Computed values

| Formula | Space group | Case | Method | Remark | Result |
|---|---|---|---|---|---|
| ordered Rb0.4K0.6Cl | C2/m | +2.4% isotropic strain within the (010) plane | DFT-PBEsol | - | mean atomic volume 28 Å³/atom |
| intermetallic WPt3 | I4/mmm | under biaxial strain of -2.25% in the (001) plane, other dimensions fixed | EAM (force field) | - | lowest Γ-point phonon frequency excluding acoustic modes (imaginary reported as negative) 99.49 cm^-1 |
| ordered GaTe0.25Se0.5S0.25 | - | sheet | DFT-HSE06 | doubtful | ionisation energy 6.0 eV |
| PdNi6 | Immm | -0.8% biaxial strain in the (010) plane | revPBE | - | computed energy gap 0.0 eV |